| Formula | Space group | Method | Magnetization M [μB per atom] |
|---|---|---|---|
| barium platinum arsenide (BaPtAs) | P6̄m2 | r²SCAN | 0.00 |